Computed values

crystal	symmetry	method	formation energy from the elements [eV atom⁻¹]
monoclinic yttrium orthoborate	-	r²SCAN	-3.37
YNaTe2	R-3m	r2SCAN+rVV10	-1.58
Mo2BaS3	P-1	r²SCAN	-1.23
Tl2TiHf	I4/mmm	r²SCAN	0.07
BeB2O4	Cc	r²SCAN	-2.68
Li2CuN	P-3m1	r²SCAN	-0.34
WInBiO6	Pca2_1	r2SCAN+rVV10	-1.97
Ti4Mg3GeO12	R-3	r²SCAN	-3.04